Q: What does optB88-vdW//rev-vdW-DF2 give for the elementary step Si₂H₆* → 2 SiH₃* over Ru(0001) in the presence of 1.9 coadsorbed acac ligands per nm² (1.59 nm² cell, acac: acetylacetonate) (remark: the same calculation in rev-vdW-DF2 missed its lab check on clean surfaces' barriers; a bond is so stretched that an adsorbate may be little more than its pieces; the barrier may be too high, as the path starts above the reactants' lowest state; an earlier saddle may be higher)?
A: The reverse activation barrier from the separately adsorbed products is 1.07 eV.

Q: What does r²SCAN+rVV10//rev-vdW-DF2 give for the reaction HCOOH* → HCO* + OH* on Mo(321) precovered with 2.4 (Cp) per nm² (1.67 nm² cell) (remark: the same calculation in rev-vdW-DF2 missed its lab check on clean surfaces' barriers; the layer rearranges into a lower form than its reference; the layer has a lower arrangement that the search missed)?
A: The reverse activation barrier from the separately adsorbed products is 1.90 eV.

Task: estimate the rev-vdW-DF2 result for the reaction SiH2Cl2* → SiH2Cl* + Cl* on Co/Si-terminated CoSi(100) precovered with 3.4 CH2CHCH2 per nm² (1.17 nm² cell) (remark: this method missed its lab check on clean surfaces' barriers; the layer rearranges into a higher form than its reference, and a lower one may exist; the saddle has no imaginary mode on a rigid slab).
Answer: reverse activation barrier from the separately adsorbed products 0.90 eV